Calculated properties

calcium on (110)-oriented GaP capped with 2 atomic layers of silicon; DFT-PBEsol; log10 of the mid-gap state density: 13.57 per eV and cm²; W_sep: 2.95 J m⁻²
titanium on a film of 2 BeTe atomic layers on (110)-oriented GaAs; DFT-PBEsol; log10 of the mid-gap state density: 13.54 per eV and cm²; W_sep: 0.877 J m⁻²
titanium on a film of 3 ZnS atomic layers on (110)-oriented GaP; DFT-PBEsol; log10 of the mid-gap state density: 13.10 per eV and cm²; W_sep: 1.18 J m⁻²; index of interface behaviour S: 0.30
Pt contact to GaP(110) via H-capped 2-atomic-layer AlP; DFT-PBEsol; log10 of the mid-gap state density: 13.48 per eV and cm²; W_sep: 2.34 J m⁻²
lanthanum on a film of 3 AlP atomic layers on (110)-oriented GaP; DFT-PBEsol; log10 of the mid-gap state density: 13.47 per eV and cm²; W_sep: 2.18 J m⁻²
gold on the hydrogen-passivated, 1-atomic-plane-thick silicon film on the (110) face of GaAs; DFT-PBEsol; log10 of the mid-gap state density: 13.78 per eV and cm²; W_sep: 0.825 J m⁻²
calcium on a film of 2 ZnS atomic layers on (110)-oriented GaP; DFT-PBEsol; log10 of the mid-gap state density: 13.20 per eV and cm²; W_sep: 1.16 J m⁻²